Computed values

a-InGaO (In:Ga = 2:1), In atom (bonded to 5 O; 3.78 Å from the defect) at an O vacancy (charge 0; the missing O was bonded to 2 In and 1 Ga; nearest metals In at 1.7 Å, In at 1.9 Å, Ga at 2.0 Å, In at 3.6 Å and In at 3.8 Å) by r2SCAN (remark: not checked against measurements; a learned potential made the glass; with the core hole its sign may differ) -> In 1s XPS binding energy shift (initial-state approximation) referenced to the mean of all In sites in the defect-free film 0.23 eV, defect-induced initial-state shift in the In 1s binding energy of the same atom 0.37 eV